amorphous 3:2:1 indium-gallium-zinc oxide, In atom (with a share of the trapped electrons; neighbours O at 2.12, 2.24, 2.25, 2.34 and 2.36 Å; nearest metal In at 2.87 Å; 3.97 Å from the defect) at interstitial H (charge -1; as a hydroxyl; nearest metals Ga at 2.3 Å, Zn at 2.6 Å, In at 2.7 Å, Ga at 2.7 Å and Ga at 3.0 Å)
functional: LAK on r²SCAN geometries
remark: such values missed their lab check, which had only other elements; a learned potential made the glass; it may ionize in a larger cell; metals trap two of the electrons, and in HSE06 such forms are almost never as stable as charge +1
¹¹⁵In nuclear quadrupole coupling constant (C_Q): -281 MHz
quadrupolar asymmetry parameter ηQ: 0.47

amorphous In-Zn mixed oxide with a molar In-to-Zn ratio of 2:1, In atom (bonded to 6 O; 3.57 Å from the defect) at interstitial H (charge +1; as a hydroxyl; nearest metals In at 2.6 Å, In at 2.7 Å, In at 2.7 Å, Zn at 2.8 Å and In at 2.9 Å)
functional: HSE06 on r²SCAN geometries
remark: such values missed their lab check, which had only other elements; a learned potential made the glass; includes a lasting rearrangement of the glass
¹¹⁵In nuclear quadrupole coupling constant (C_Q): -153 MHz

amorphous In-Zn oxide (In:Zn = 5:1), In atom (bonded to 5 O; 2.47 Å from the defect) at interstitial H (charge -1; as H on metal; nearest metals In at 1.7 Å, In at 2.5 Å, In at 3.1 Å, In at 3.3 Å and In at 3.4 Å)
functional: HSE06 on r²SCAN geometries
remark: such values missed their lab check, which had only other elements; a learned potential made the glass; usually not the lowest form at this charge; includes a lasting rearrangement of the glass
¹¹⁵In nuclear quadrupole coupling constant (C_Q): -208 MHz

amorphous In-Ga oxide (In:Ga = 2:1), In atom (bonded to 5 O; 3.85 Å from the defect) at an O vacancy (charge +2; the missing O was bonded to 1 In and 2 Ga; nearest metals Ga at 2.6 Å, In at 2.7 Å, In at 2.9 Å, Ga at 2.9 Å and Ga at 3.5 Å)
functional: r2SCAN
remark: such values missed their lab check, which had only other elements; a learned potential made the glass; includes a lasting rearrangement of the glass
¹¹⁵In nuclear quadrupole coupling constant (C_Q): 113 MHz
quadrupolar asymmetry parameter ηQ: 0.67

amorphous In-Ga mixed oxide with a molar In-to-Ga ratio of 1:2, In atom (bonded to 5 O at 2.05 to 2.19 Å), defect-free, quenched sample 3
functional: LAK on r²SCAN geometries
remark: such values missed their lab check, which had only other elements; a learned potential made the glass
¹¹⁵In nuclear quadrupole coupling constant (C_Q): 169 MHz

amorphous 3:1:1 indium-gallium-zinc oxide, In atom (bonded to 6 O at 2.13 to 2.24 Å), defect-free, quenched sample 8
functional: LAK on r²SCAN geometries
remark: such values missed their lab check, which had only other elements; a learned potential made the glass
¹¹⁵In nuclear quadrupole coupling constant (C_Q): 156 MHz

amorphous In-Ga oxide (In:Ga = 3:1), In atom (bonded to 6 O; to 7 O without the defect; 3.25 Å from the defect) at an O vacancy with one H 3.7 Å away (charge -1; as H on metal; the missing O was bonded to 2 In and 1 Ga; the metals nearest to the vacant site are In at 2.0 Å, In at 2.0 Å, In at 3.4 Å, In at 3.4 Å and In at 3.5 Å)
functional: r2SCAN
remark: such values missed their lab check, which had only other elements; a learned potential made the glass; metals trap two of the electrons, and in HSE06 such forms are almost never as stable as charge +1
¹¹⁵In nuclear quadrupole coupling constant (C_Q): 158 MHz
quadrupolar asymmetry parameter ηQ: 0.54

In2O3 in the amorphous state, In atom (bonded to 6 O; 2.63 Å from the defect) at interstitial H (charge -1; as a hydroxyl; nearest metals In at 2.5 Å, In at 2.6 Å, In at 2.8 Å, In at 2.8 Å and In at 3.0 Å)
functional: LAK on r²SCAN geometries
remark: such values missed their lab check, which had only other elements; a learned potential made the glass; it may ionize in a larger cell; metals trap two of the electrons, and in HSE06 such forms are almost never as stable as charge +1; includes a lasting rearrangement of the glass
¹¹⁵In nuclear quadrupole coupling constant (C_Q): -205 MHz